Calculated properties

compound; system; functional; remark; result
S vacancy near the a-SiO2/monolayer-MoS2 interface; 1.5 Å into the monolayer MoS2 from interface 2, at a site bonded to 3 Mo; HSE06+D3(BJ); "one site in one model; one charge is only metastable; the defect moves or rebonds away from this site; includes a wider rearrangement of the stack; not converged with the cell's size; this method missed its lab check"; "vertical level above valence band of monolayer MoS2 (charge +2 to +1) 0.27 eV; Franck-Condon shift in the final state of the +2 → +1 charge transition 0.41 eV; ΔQ between the relaxed geometries of charge states +2 and +1 29.2 amu^½ Å"
O vacancy near the a-HfO2/monolayer-MoS2 interface; 4.2 Å into the amorphous HfO2 from interface 1, at a site bonded to 3 Hf; HSE06+D3(BJ); "one site in one model; one charge is only metastable; this method missed its lab check; includes rebonding"; "vertical level above valence band of monolayer MoS2 (charge 0 to +1) 1.77 eV; Franck-Condon shift in the final state of the 0 → +1 charge transition 0.95 eV; ΔQ between the relaxed geometries of charge states +1 and 0 4.4 amu^½ Å"
undercoordinated O with one Al neighbor near the interface of amorphous Al2O3 on monolayer MoS2; 0.3 Å into the amorphous Al2O3 from interface 2; HSE06+D3(BJ); "one site in one model; a metastable level; a nearby site is lower; a lower state of another sort isn't counted; includes a wider rearrangement of the stack; the carrier is trapped on other atoms nearby; not converged with the cell's size; this method missed its lab check; includes rebonding"; "vertical level above valence band of monolayer MoS2 (charge 0 to -1) 2.20 eV; Franck-Condon shift in the final state of the 0 → -1 charge transition 0.86 eV; ΔQ between the relaxed geometries of charge states 0 and -1 12.0 amu^½ Å"
a Mo vacancy near the interface of h-BN on monolayer MoS2; 3.1 Å into the monolayer MoS2 from interface 2, at a site bonded to 6 S; HSE06+D3(BJ); "one site in one model; one charge is only metastable; the carrier is trapped on other atoms nearby; not converged with the cell's size; this method missed its lab check"; "vertical level above valence band of monolayer MoS2 (charge -2 to -3) 2.62 eV; Franck-Condon shift in the final state of the -2 → -3 charge transition 0.10 eV; vertical level above valence band of monolayer MoS2 (charge -3 to -2) 2.47 eV; Franck-Condon shift in the final state of the -3 → -2 charge transition 0.05 eV; ΔQ between the relaxed geometries of charge states -2 and -3 2.4 amu^½ Å"